First-principles data

Sc(HPO4)(H2PO4)·H2O (No. 14)
functional: r2SCAN meta-GGA
shear modulus: 21.0 GPa
Young's modulus: 50.5 GPa
Poisson ratio: 0.20
density: 2.41 g/cm³
hydrostatic bulk modulus: 24.4 GPa
universal anisotropy index: 1.4

LaPN2 (C2/c)
functional: r2SCAN meta-GGA
nearest neighbours (P–N): 1.60 Å
nearest neighbours (La–N): 2.52 Å

Hf2BiP (No. 160)
functional: r2SCAN meta-GGA
interband ε2 (3 eV): 14
interband ε2 (5 eV): 12

Li2CePN (No. 140)
functional: r²SCAN + SOC
valence spin splitting: 0.00 meV
valence spin splitting coefficient α: 0.00 eV Å
conduction spin splitting: 0.00 meV
conduction spin splitting coefficient α: 0.00 eV Å